Co1 Si2 Y1 [Cmcm] / PBEsol+DMFT / max. long-lived d moment (PM state): 0.075 μB / max. instantaneous d moment: 1.323 μB / QP mass enhancement: 1.144
Mn3 Pd11 [C2/m] / SevenNet-l3i5 (machine-learned potential) (remark: without LO-TO splitting) / highest optical phonon frequency at Γ: 230 cm^-1
B3 magnesium telluride, uniaxial [111] strain of -1.5% / PBEsol / energy at which optical absorption first reaches 10 per micrometre: 3.440 eV / R at 589 nm: 21.62 % / refractive index n (λ = 589 nm): 2.739 / imaginary part of the refractive index at 589 nm: 0.001 / refractive index n (λ = 193 nm): 1.412 / imaginary part of the refractive index at 193 nm: 2.495
InGa3N4 [R3m] / PBEsol / mass per unit volume: 6.383 g/cc / ⟨d_NN⟩: 1.959 Å / cell parameter a: 3.261 Å / cell parameter along the c axis: 32.20 Å / mean bond length between the Ga site and its 3 nearest neighbours: 1.967 Å
Fe1 Li1 Nb1 Sn1 [F-43m] / r2SCAN / ΔE_f: -0.1 eV per atom
Al1 Cu3 Nb1 [Cmcm] / MACE-MPA-0 (machine-learned potential) / V/N: 14 Å3/atom
ordered Ba0.5Sr0.5SeO4 [P-3m1] / PBEsol / ΔE_f: -1.7 eV per atom
Au3 Cu1 O8 Rb4 [Cm] / r2SCAN (remark: doubtful) / hole conductivity effective mass (directional harmonic mean): 2.241 mₑ
Ga1 Hf3 N2 [Immm] / revTPSS (remark: doubtful: it includes the strain energy of another functional's geometry) / ΔE_f: -1.1 eV per atom
Fe2Ru4InGa [P4/mmm] / PBEsol+DMFT / max. long-lived d moment (PM state): 2.696 μB / max. instantaneous d moment: 2.896 μB
Ba2 Ca1 Nb1 Se6 [C2/m] / r2SCAN / mean density of states in a window of roughly ±0.2 eV centred on E_F: 0.399 states/eV per atom
C6H9N3S2 [P21], under an applied pressure of 1.5 GPa / rVV10 / V/N: 10 Å3/atom
B1 Ga1 N1 P1 [Cmm2] / r²SCAN+D3(BJ) / V/N: 16 Å3/atom
TaRu4 [I4/m] / MACE-MPA-0 (machine-learned potential) / ΔE_f: -0.1 eV per atom
BaAl2S4 (barium thioaluminate) [I422] / r2SCAN / V/N: 26 Å3/atom
Ir1 Pb4 Rh1 [P4/mmm] / r2SCAN / mass per unit volume: 12.81 g/cc / ⟨d_NN⟩: 2.869 Å / cell parameter a: 4.683 Å / cell parameter along the c axis: 6.645 Å / mean bond length between the Pb site and its 4 nearest neighbours: 2.871 Å
Ge1 Mn8 [I4/mmm], (001) plane strained biaxially by +1.6%, remaining dimensions unchanged / HSE06 / mean density of states in a window of roughly ±0.2 eV centred on E_F: 0.506 states/eV per atom / energy relative to the unstrained structure: 10.03 meV/atom / half-trace of the in-plane stress tensor (compression negative): 9.044 GPa
Cu7Si2 [P-3m1] / PBEsol / V/N: 12 Å3/atom
Au6 Sn5 [C2/c] / r²SCAN+SOC / mean density of states in a window of roughly ±0.4 eV centred on E_F: 0.358 states/eV per atom
ordered Ta0.625Nb0.375 [P4/mmm] / SevenNet-l3i5 (machine-learned potential) / lowest zone-center optical phonon frequency (negative if imaginary): 32.79 cm^-1
RuPtP [F-43m], -1% biaxial strain in the (110) plane / PBEsol+DMFT / max. long-lived d moment (PM state): 0.058 μB / max. instantaneous d moment: 1.454 μB / QP mass enhancement: 1.106
Cl3 Fe1 Rb1 [Pm-3m], uniaxial [001] strain of -1.5% / SCAN+rVV10 (remark: doubtful: the cells may be in different spin or electronic states, so their differences needn't come from the stated change) / computed energy gap: 0.0 eV
Rb2CuNiCl6 [P-3m1], -1% biaxial strain in the (0001) plane / HSE06 / net spin moment: 0.3 Bohr magnetons per atom
CoNi6Ga [P4/mmm] / PBEsol / V/N: 11 Å3/atom